Computed values

Li2CaSiO4 (I-42m) by DFT-PBEsol -> formation enthalpy -2.78 eV per atom
Ti3NbCN3 (P4mm) by DFT-PBEsol -> formation enthalpy -1.52 eV per atom
AgCuI2 (I4/mcm) by DFT-r2SCAN -> formation enthalpy 0.05 eV per atom
Mo1 N3 Ta1 W1 (P3m1) by DFT-PBEsol -> formation enthalpy -0.69 eV per atom